| compound | symmetry | case | functional | remark | result |
|---|---|---|---|---|---|
| wurtzite aluminum nitride | #186 | calcium–magnesium complex (Ca_Al–Mg_Al), charge +1, spin 3/2, about Cs symmetry, nucleus: Al with 4 N at 1.86 to 1.91 Å, 3.91 Å from the atom with the most spin, mean of 2 alike | r2SCAN on HSE06 geometries | a state with opposed spins is lower; the ground state is unsure; the isotropic part lacks core polarization | ²⁷Al isotropic hyperfine coupling constant -8.64 MHz; ²⁷Al anisotropic hyperfine constant b (A∥ = a + 2b) 0.23 MHz |
| C54-type TiSi2(001), clean and reconstructed, after S adsorption at 0.6 nm⁻² | - | 1.57 nm² supercell | r2SCAN+rVV10 | a rebuilt layer, which a real surface needn't reach | pre-modification mean Bader charge of surface Si that becomes bonded to 1 added S -0.56 e; mean Bader charge of surface Si bonded to 1 added S, after modification 0.01 e; mean length of the intact back bonds to Si, Ti before the modification (surface Si bonded to 1 S of the added atoms) 2.621 Å; mean length of the intact back bonds to Si, Ti after the modification (surface Si bonded to 1 S of the added atoms) 2.654 Å |